With HSE06 hybrid DFT, we obtain for RbRa2AtO6 (space group R-3) a theoretical band-gap energy of 2.95 eV. With HSE06 hybrid DFT, we obtain for Cs2CuScBr6 (space group Fm-3m) a theoretical band-gap energy of 3.48 eV. Calculations on LaV3O9 (space group C2221) with HSE06 hybrid DFT yield a theoretical band-gap energy of 4.14 eV. Calculations on orthorhombic PdAs2O6 (space group Pmna) with HSE06 hybrid DFT yield a theoretical band-gap energy of 3.72 eV. Calculations on monoclinic AlLiF4 (space group C2/c) with HSE06 hybrid DFT yield a theoretical band-gap energy of 9.95 eV. With HSE06 hybrid DFT, we obtain for orthorhombic AuCdRbSe2 (space group Cmme) a theoretical band-gap energy of 2.55 eV. With HSE06 hybrid DFT, we obtain for rhombohedral CaB9N (space group R-3m) a theoretical band-gap energy of 1.45 eV. Calculations on tetragonal In4Ag3PdSr2 (space group P-4m2) with r2SCAN meta-GGA yield a theoretical band-gap energy of 0.00 eV. Calculations on orthorhombic Al4La2O9 (space group Pbam) with HSE06 hybrid DFT yield a theoretical band-gap energy of 5.30 eV. With HSE06 hybrid DFT, we obtain for triclinic C18H18N2O6 (space group P-1) a theoretical band-gap energy of 4.03 eV. With HSE06 hybrid DFT, we obtain for pseudocubic Si3P4 (space group P-43m) a theoretical band-gap energy of 1.01 eV. Measurements on NbFeO4 (phase not stated) find an optical gap of 2.05 eV (indirect, photoelectrolysis quantum efficiency). Calculations on monoclinic NbFeO4 (space group C2/m) with HSE06 hybrid DFT yield a theoretical band-gap energy of 3.69 eV.